First-principles data

[HSE06-D3(BJ)//r2SCAN+rVV10] NiCl2(10-14) with one added NiCl2 unit, reaction Ni* + 2 Cl* + HI(g) → NiClI(g) + HCl(g) at the added Ni atom (originally bonded to 4 Cl), 1.44 nm² cell (remark: r2SCAN+rVV10 missed its lab check on which materials etch): overall reaction energy per atom removed = 1.25 eV
[PBEsol] amorphous SiO2 surface carrying 4.1 × 10¹⁴ OH/cm², band of the Si-O stretch of OH bonded to Si (mixed with the Si-O stretch of O bonded to Ru and Si; the higher in wavenumber of 2 such; one mode per cell) at the reacting site after the step O-H* + O-Ru(EtCp)* → (O)2Ru* + EtCpH (earlier: Ru(EtCp)(dmpd) binds at O-H and loses dmpd as Hdmpd; dmpd = 2,4-dimethylpentadienyl), A_cell = 1.5 nm² (remark: not checked against measurements; one small patch, and a learned potential made the glass; the product may have lower forms): infrared intensity (per cell, field normal to the surface) = 0.2 km/mol
[r2SCAN molecular dynamics] HfO2(-111) (monoclinic), bare slab with 3.1 HCl per nm² added, recoil ejection of HfCl from the surface, 25.35 eV recoil of HfCl as a whole along the outward surface normal, 5 Hf-O bonds to the surface, Hf 2.47 Å below the highest atom, 1.31 nm² cell, 0 K, single trajectory, departing fragment = kicked atoms plus any ligands still attached, minus any atoms that broke away: magnetic moment within the departing fragment's atomic spheres (at 98.8 fs) = 0.00 μB, magnetic moment within the departing fragment's atomic spheres (at 119.8 fs) = 0.00 μB, magnetic moment within the departing fragment's atomic spheres (at 143.8 fs) = 0.00 μB, magnetic moment within the departing fragment's atomic spheres (at 173.8 fs) = 0.00 μB, magnetic moment within the departing fragment's atomic spheres (at 205.3 fs) = 0.00 μB, magnetic moment within the departing fragment's atomic spheres (at 238.3 fs) = 0.00 μB
[rev-vdW-DF2] a bilayer of GaSe-type GaInS2 (S-Ga-In-S from the bottom) on SnSe2 in AbC CaaC stacking, sites lettered from the bottom, anions in capitals, strained to a common lattice (remark: not checked against measurements; sensitive to the choice of valence shells): energy relative to AbC AbbA stacking = 80.18 meV per unit cell, interlayer spacing between the facing atomic planes = 3.744 Å
[LAK on r2SCAN geometries] In-Ga-Zn oxide (amorphous, 2:3:1 metal atomic ratio), Ga atom (bonded to 5 O; 3.62 Å from the defect) (the lower in coupling of 2 such) at an O vacancy (charge 0; the missing O was bonded to 1 In and 2 Ga; nearest metals In at 1.3 Å, Ga at 1.8 Å, Ga at 2.4 Å, In at 3.3 Å and Zn at 3.5 Å) (remark: such values missed their lab check; a learned potential made the glass): quadrupole coupling C_Q of ⁷¹Ga = -10.7 MHz
[r2SCAN on HSE06 geometries] monoclinic ZrO2 (P21/c), Os on Zr's site, charge 0, spin 1, about C1 symmetry, nucleus: Zr with 7 O at 2.06 to 2.33 Å, 3.36 Å from the atom with the most spin (remark: not checked against measurements): quadrupole coupling eQVzz/h of ⁹¹Zr = -25.8 MHz
[r2SCAN] monoclinic (P21/c) ZrO2 with In on 6.25% of the cation sites and compensating vacancies on 1.56% of the O sites, clamped to the polar phase's (111) plane at +2% biaxial strain, in its own lowest orientation, one quasi-random Zr30In2O63 cell (remark: not checked against measurements): energy relative to the polar Pca21 film = -12.0 meV per formula unit
[r2SCAN] non-crystalline In-Zn oxide of metal composition In:Zn = 5:1, In atom (neighbours O at 2.05, 2.13, 2.15, 2.20, 2.30 and 2.34 Å; nearest metal In at 3.06 Å), pristine, quenched model 5 (remark: not checked against measurements; a learned potential made the glass): initial-state In 1s binding-energy shift (relative to its element's mean in the defect-free film) = 0.01 eV
[PBEsol on r2SCAN geometries] monoclinic HfO2(010) film contacted on both sides by Pt(111), Si on Hf's site (3.2 Å into the monoclinic HfO2(010) from the electrode's outer plane; nearest its centre are Si at 0.0 Å, O at 1.7 Å and O at 1.7 Å) in a stack (remark: atoms' shifts narrowly missed their lab check; one small model of the interface; atoms move off their sites): initial-state Hf 4f binding-energy shift caused by the defect (one atom 3.1 Å from the defect's centre) = 0.07 eV, initial-state Hf 4f binding-energy shift caused by the defect (one atom 3.3 Å from the defect's centre) = 0.44 eV, initial-state Pt 4f binding-energy shift caused by the defect (one atom 3.5 Å from the defect's centre, the lower in value of 2 sorts there) = -0.16 eV, initial-state Pt 4f binding-energy shift caused by the defect (one atom 3.5 Å from the defect's centre, the higher in value of 2 sorts there) = -0.01 eV, initial-state Hf 4f binding-energy shift caused by the defect (one atom 3.5 Å from the defect's centre) = 0.31 eV, initial-state O 1s binding-energy shift caused by the defect (one atom 3.5 Å from the defect's centre, the 3rd highest in value of 3 sorts there) = -0.27 eV
[r2SCAN+rVV10] clean MgO(100) slab, C atom (in a molecule with no bond to the surface; bonded to H, 2 C and Ru; one of 8 alike) of intact adsorbed Ru(EtCp)2, at a coverage of 0.71/nm²: bond length C-H = 1.08 Å, bond length C-C = 1.43 Å, bond length C-Ru = 2.17 Å, height above the adsorbate-free surface's top heavy atom = 5.4 Å
[HSE06 + a hydrogenic model with r2SCAN's band mass] MgZn3Se4 (P-43m), In on Zn's site, an ordered alloy (remark: the host's gap may be too narrow; this method missed its lab check): transition level above valence band (+1/0) = 2.61 eV, transition level below conduction band (+1/0) = 0.03 eV
[PBEsol] Co (Fm-3m), kink on the close-packed B-type step (triangular microfacet) on the (111) surface, derived from the unreconstructed high-index (9 11 5) face with one kink every 6.1 Å and 7.1 Å wide terraces (remark: the same calculation in r2SCAN+rVV10 missed its lab check): kink formation energy = 257 meV, mean distance between thermal kinks (estimated at 25 °C for independent kinks) = 2700 nm, mean distance between thermal kinks (estimated at 200 °C for independent kinks) = 67 nm, mean distance between thermal kinks (estimated at 400 °C for independent kinks) = 11 nm
[r2SCAN] N vacancy plus F close to the interface between Al2SiO5 and the (0001) face of GaN, in the GaN, 0.8 Å away from interface 2 with Al2SiO5, nitrogen face (000-1) (remark: one site in one model; includes a wider rearrangement of the stack; its depth differs with its charge; not checked against measurements): binding energy (positive if bound) relative to interstitial F 5.1 Å into the GaN (Fermi level at the CBM of GaN) = 2.83 eV
[transition-state theory on PBEsol with r2SCAN+rVV10's prefactor] a single Al adatom at an A step (with a square microfacet), with Bi in every second site of its edge, of Al(111) (remark: the same calculation in r2SCAN+rVV10 missed its lab check on barriers; the adatom is metastable, as it's lower once it enters or rearranges the surface; the added element's arrangement is assumed): rate per path of descending the step by a hop (25 °C) = 2100 s⁻¹, rate per path of descending the step by a hop (100 °C) = 190000 s⁻¹, rate per path of descending the step by a hop (250 °C) = 3.1e+07 s⁻¹, rate per path of descending the step by a hop (400 °C) = 5.3e+08 s⁻¹
[PBEsol] one W adatom on the Ti(0001) surface biaxially compressed by 3% (remark: functionals disagree on its spin; the clean slab's structure differs between functionals): distance to the nearest Ti atom (at its lowest site) = 2.41 Å, height above the clean surface's outermost atom (at its lowest site) = 1.21 Å, magnitude of its Hirshfeld spin moment (at its lowest site) = 0.00 μB
[ωB97M-V/SMD//B3LYP-D4] the intermediate in the aqueous cleavage of the In-Sb bond of In(OH)2(H2O)-SbH2 (a cluster model of InSb) by acid hydrolysis with H3O⁺, 3 further explicit waters, etchant at 1 mol/L, hydrolysis; at this point: with the bond whole and no new group other than water on the metal: In-Sb Wiberg bond order (bond to the leaving group) = 0.54, intrinsic atomic orbital charge on the leaving Sb = 0.56 e